With transition-state theory on r²SCAN+rVV10, we obtain for the reaction Ru(EtCp)(NC4H4) → Ru(EtCp)* + NC4H4* (Ru(EtCp)(NC4H4) = (ethylcyclopentadienyl)(pyrrolyl)ruthenium) on bare TiN(100) (1.16 nm² cell, gas at 10 Pa) (remark: this method missed its lab check on sticking probabilities; a higher saddle may lie on the way; a lower, reacted state exists; an approximate top, which may be no true saddle; with estimated vibrations) a common logarithm of the net per-site reaction rate in s⁻¹ at 150 °C, competition from other reactions ignored of 0.1, a common logarithm of the net per-site reaction rate in s⁻¹ at 250 °C, competition from other reactions ignored of 2.6, a common logarithm of the net per-site reaction rate in s⁻¹ at 350 °C, competition from other reactions ignored of 2.8 and a common logarithm of the net per-site reaction rate in s⁻¹ at 450 °C, competition from other reactions ignored of 2.3.

With transition-state theory on r²SCAN+rVV10, we obtain for the reaction Mo(PhEt)2 → Mo(PhEt)* + PhEt (Mo(PhEt)2 = bis(ethylbenzene)molybdenum) on amorphous HfO2 with 6.7 OH per nm² (1.19 nm² cell, gas at 10 Pa) (remark: this method missed its lab check on sticking probabilities; a lower path may exist; an approximate top, which may be no true saddle; crowded by its periodic images; its electronic state is in doubt; one patch of a glass that a learned potential made; the saddle covers only part of the step; with estimated vibrations) a common logarithm of the net per-site reaction rate in s⁻¹ at 150 °C, competition from other reactions ignored of -12.7, a common logarithm of the net per-site reaction rate in s⁻¹ at 250 °C, competition from other reactions ignored of -9.4, a common logarithm of the net per-site reaction rate in s⁻¹ at 350 °C, competition from other reactions ignored of -8.2 and a common logarithm of the net per-site reaction rate in s⁻¹ at 450 °C, competition from other reactions ignored of -7.3.

With transition-state theory on rev-vdW-DF2//r²SCAN+rVV10, we obtain for the reaction Ru(tmm)(CO)3 → C7H5O3Ru* + H* (by C-H scission, and then H2O leaves to the gas; Ru(tmm)(CO)3 = tricarbonyl(trimethylenemethane)ruthenium) at a full inhibitor layer of butanethiol (bound by BuSH + OH* → C4H9S* + H2O; 5.7 per nm²), less one molecule per cell, on wz-CoO(0001) with 5.7 bridging OH nm⁻², as a model of the native oxide on cobalt (1.40 nm² supercell, gas pressure 10 Pa) (remark: not checked against measurements; from a constrained structure, not a true saddle; the highest top is that of the by-product's leaving; the true top may be higher; this method nearly closes the oxide's gap; with estimated vibrations) a common logarithm of the net per-site reaction rate in s⁻¹ at 150 °C, competition from other reactions ignored of -36.5, a common logarithm of the net per-site reaction rate in s⁻¹ at 250 °C, competition from other reactions ignored of -29.7 and a common logarithm of the net per-site reaction rate in s⁻¹ at 350 °C, competition from other reactions ignored of -25.0.

Calculations on the reaction O-H* + Hf(NEtMe)4 → O-Hf(NEtMe)3* + HNEtMe (Hf(NEtMe)4 = tetrakis(ethylmethylamido)hafnium) on dried amorphous SiO2, with strained, exposed Si and 1.4 free OH per nm² (1.45 nm² cell, gas at 10 Pa) with transition-state theory on rev-vdW-DF2//r²SCAN+rVV10 (remark: this method missed its lab check on sticking probabilities; no saddle was found; one patch of a glass that a learned potential made; the path is probably at a poor site; the slab has a lower form) yield a common logarithm of the net per-site reaction rate in s⁻¹ at 150 °C, competition from other reactions ignored of 0.6, a common logarithm of the net per-site reaction rate in s⁻¹ at 250 °C, competition from other reactions ignored of 3.5 and a common logarithm of the net per-site reaction rate in s⁻¹ at 350 °C, competition from other reactions ignored of 4.0.

With transition-state theory on r²SCAN+rVV10, we obtain for the reaction MoO2Cl2 → MoO2Cl* + Cl* at a full inhibitor layer of iodoethane (bound by EtI → C2H5* + I*; 2.6 per nm²) on bare (110) face of molybdenum (1.54 nm² supercell, gas pressure 10 Pa) (remark: not checked against measurements; a higher saddle may lie on the way; from a constrained structure, not a true saddle; the inhibitors move aside, over an unknown barrier; with estimated vibrations) a common logarithm of the net per-site reaction rate in s⁻¹ at 250 °C, competition from other reactions ignored of 4.2, a common logarithm of the net per-site reaction rate in s⁻¹ at 400 °C, competition from other reactions ignored of 4.1 and a common logarithm of the net per-site reaction rate in s⁻¹ at 550 °C, competition from other reactions ignored of 3.7.

With transition-state theory on optB88-vdW//r²SCAN+rVV10, we obtain for the reaction [C6H5N]H* + Zr(NMe2)4 → [C6H5N]Zr(NMe2)3* + HNMe2 (Zr(NMe2)4 = tetrakis(dimethylamido)zirconium) at a full inhibitor layer of aniline (bound by aniline + OH* → C6H6N* + H2O; 2.3 per nm²), less one molecule per cell, on hydroxylated monoclinic ZrO2 (-111) surface with a bridging OH density of 4.5 nm⁻² (1.33 nm² supercell, gas pressure 10 Pa) (remark: not checked against measurements; with estimated vibrations) a common logarithm of the net per-site reaction rate in s⁻¹ at 150 °C, competition from other reactions ignored of -1.5, a common logarithm of the net per-site reaction rate in s⁻¹ at 250 °C, competition from other reactions ignored of -0.8 and a common logarithm of the net per-site reaction rate in s⁻¹ at 350 °C, competition from other reactions ignored of -2.0.

With transition-state theory on rev-vdW-DF2//r²SCAN+rVV10, we obtain for the reaction Mo(CO)3(cht·H)* + H2 → Mo(CO)2(cht·H)(H2)* + CO on amorphous TiO2 with 4.1 OH·nm⁻² following the surface reaction O-H* + Mo(cht)(CO)3 → O-Mo(CO)3(cht·H)* (1.46 nm² supercell, gas pressure 10 Pa) (remark: not checked against measurements; a lower path may exist; one patch of a glass that a learned potential made; the ligand could probably leave far faster unaided) a common logarithm of the net per-site reaction rate in s⁻¹ at 150 °C, competition from other reactions ignored of -7.0, a common logarithm of the net per-site reaction rate in s⁻¹ at 250 °C, competition from other reactions ignored of -4.8, a common logarithm of the net per-site reaction rate in s⁻¹ at 350 °C, competition from other reactions ignored of -3.4 and a common logarithm of the net per-site reaction rate in s⁻¹ at 450 °C, competition from other reactions ignored of -2.4.

Calculations on the reaction Mo(CO)6 → Mo(CO)5* + CO* on clean NiSi(010) (Pnma setting, b the shortest axis) (1.13 nm² supercell, gas pressure 10 Pa) with transition-state theory on rev-vdW-DF2//r²SCAN+rVV10 (remark: this method missed its lab check on sticking probabilities; a lower path may exist; the product can fall back, so it assumes a further step that takes 1 s; the slab has a lower form) yield a common logarithm of the net per-site reaction rate in s⁻¹ at 150 °C, competition from other reactions ignored of -0.2, a common logarithm of the net per-site reaction rate in s⁻¹ at 250 °C, competition from other reactions ignored of -0.3, a common logarithm of the net per-site reaction rate in s⁻¹ at 350 °C, competition from other reactions ignored of -0.4 and a common logarithm of the net per-site reaction rate in s⁻¹ at 450 °C, competition from other reactions ignored of -1.8.

With transition-state theory on r²SCAN+rVV10, we obtain for the reaction C2H6Si* → CH3* + CH3Si* at a full inhibitor layer of dichlorodimethylsilane (bound by SiMe2Cl2 → SiC2H6* + 2 Cl*; 2.0 per nm²) on bare (110) face of tungsten (1.48 nm² of surface per supercell) (remark: this method missed its lab check on layers' densities and losses; faster ways of decomposing weren't searched; other bonds change too; the product can fall back, so it assumes a further step that takes 1 s; the products may lie far above their lowest places; with estimated vibrations) a common logarithm of the net per-site reaction rate in s⁻¹ at 150 °C, competition from other reactions ignored of 1.7, a common logarithm of the net per-site reaction rate in s⁻¹ at 250 °C, competition from other reactions ignored of 1.4, a common logarithm of the net per-site reaction rate in s⁻¹ at 350 °C, competition from other reactions ignored of 1.1 and a common logarithm of the net per-site reaction rate in s⁻¹ at 450 °C, competition from other reactions ignored of 0.9.

Calculations on the reaction Cu(hfac)2 → Cu(hfac)* + hfac* (Cu(hfac)2 = bis(hexafluoroacetylacetonato)copper) at a full inhibitor layer of aniline (bound by aniline → C6H6N* + ½ H2; 1.9 per nm²) on bare (0001) face of ruthenium (1.57 nm² supercell, gas pressure 10 Pa) with transition-state theory on rev-vdW-DF2//r²SCAN+rVV10 (remark: not checked against measurements; from a constrained structure, not a true saddle; with estimated vibrations) yield a common logarithm of the net per-site reaction rate in s⁻¹ at 150 °C, competition from other reactions ignored of 4.1, a common logarithm of the net per-site reaction rate in s⁻¹ at 250 °C, competition from other reactions ignored of 4.0 and a common logarithm of the net per-site reaction rate in s⁻¹ at 350 °C, competition from other reactions ignored of 4.0.

With transition-state theory on HSE06-D3(BJ)//r²SCAN+rVV10, we obtain for the reaction [C6H6N]* + WOCl4 → Cl* + [C6H6N]WOCl3 at a full inhibitor layer of aniline (bound by aniline + OH* → C6H6N* + H2O; 4.5 per nm²) on amorphous Al2O3 with 7.2 OH per nm² (1.11 nm² cell, gas at 10 Pa) (remark: not checked against measurements; from a constrained structure, not a true saddle; its electronic state is in doubt; one patch of a glass that a learned potential made; the constraint may raise the top; the slab has a lower form; with estimated vibrations) a common logarithm of the net per-site reaction rate in s⁻¹ at 250 °C, competition from other reactions ignored of -14.7, a common logarithm of the net per-site reaction rate in s⁻¹ at 400 °C, competition from other reactions ignored of -11.5 and a common logarithm of the net per-site reaction rate in s⁻¹ at 550 °C, competition from other reactions ignored of -9.4.

Calculations on the reaction O-H* + Ru(tmm)(CO)3 → O-Ru(CO)3(tmm·H)* (Ru(tmm)(CO)3 = tricarbonyl(trimethylenemethane)ruthenium) at a full inhibitor layer of (dimethylamino)trimethylsilane (bound by SiMe3(NMe2) + H* → SiC3H9* + C2H7N; 2.3 per nm²), less one molecule per cell, on hydroxylated rutile SnO2(110) with terminal and bridging OH at 4.7 and 4.7 per nm² respectively (1.29 nm² supercell, gas pressure 10 Pa) with transition-state theory on rev-vdW-DF2//r²SCAN+rVV10 (remark: not checked against measurements; sensitive to the slab's thickness; the product can fall back, so it assumes a further step that takes 1 s; with estimated vibrations) yield a common logarithm of the net per-site reaction rate in s⁻¹ at 150 °C, competition from other reactions ignored of -10.9, a common logarithm of the net per-site reaction rate in s⁻¹ at 250 °C, competition from other reactions ignored of -11.4 and a common logarithm of the net per-site reaction rate in s⁻¹ at 350 °C, competition from other reactions ignored of -11.8.